RuNbSi (space group P4/nmm, tetragonal) | rMS-RPBEl | density of states within about 0.2 eV of the Fermi level 0.713 states/eV per atom
BaSnZnSb2 (space group Cmc21), at 3 GPa | BEEF-vdW | density of states within about 0.2 eV of the Fermi level 0.205 states/eV per atom
Cu2PdTi (space group Pmmn, orthorhombic), at the lattice parameters of TiPdAu2 | DFT (LDA) | density of states within about 0.2 eV of the Fermi level 0.736 states/eV per atom
NiPtGeSi (space group Pmc21, orthorhombic) | r2SCAN+rVV10 | density of states within about 0.2 eV of the Fermi level 0.243 states/eV per atom
AgPd (space group P-6m2, hexagonal) | optB88-vdW | density of states within about 0.2 eV of the Fermi level 0.491 states/eV per atom | mean Fermi velocity 6.412 10⁵ m/s | Drude plasma energy (mean over directions) 6.157 eV | Drude plasma energy (in the basal plane) 6.293 eV | Drude plasma energy (along c) 5.875 eV | resistivity times mean free path, ρλ (mean over directions) 9.450 10⁻¹⁶ Ω m²
Zn2In3 (space group P-3m1) | DFT-r2SCAN | density of states within about 0.2 eV of the Fermi level 0.386 states/eV per atom | Drude plasma energy (mean over directions) 8.570 eV | Drude plasma energy (in the basal plane) 8.030 eV | Drude plasma energy (along c) 9.558 eV | resistivity times mean free path, ρλ (mean over directions) 9.337 10⁻¹⁶ Ω m² | resistivity times mean free path, ρλ (in the basal plane) 10.27 10⁻¹⁶ Ω m²
MgSiN2 (magnesium silicon nitride) (space group R-3m, rhombohedral) | DFT-PBEsol | density of states within about 0.2 eV of the Fermi level 0.078 states/eV per atom
Y2ZnIn (space group P4/mmm), +2.4% uniaxial strain along [001] | DFT-HSE06 | density of states within about 0.2 eV of the Fermi level 0.540 states/eV per atom | mean Fermi velocity 4.621 10⁵ m/s | energy relative to the unstrained cell 3.298 meV/atom | uniaxial stress, positive in tension 1.611 GPa